r2SCAN gives a B_Al center (next to 4 Ag and 8 Al) in Al4Ag3 (I4/mmm, No. 139) (1 of 20 replaced) a substitution energy of 1.88 eV.